DFT results

According to HSE06, Fe3ReO8 (#1) has a magnetic moment of 0.42 μB/atom.

At the r2SCAN level, Ca2RuO5 (P21/c) shows a magnetic moment of 0.25 μB/atom.

At the r2SCAN+rVV10 level, La2ZnNiS5 (#130) shows a magnetic moment of 0.00 μB/atom.

At the revTPSS level, ScFe2Al4 (#139) (remark: the magnetic order is undecided) shows a magnetic moment of 0.46 μB/atom.